| formula | symmetry | system | theory | remark | top zone-centre optical mode [cm^-1] |
|---|---|---|---|---|---|
| Zr3S2Se4 | R3 | under 0.5 GPa | rVV10 | without LO-TO splitting | 291 |
| Fe-Pt compound Fe2Pt | Fd-3m | - | r²SCAN | without LO-TO splitting | 441 |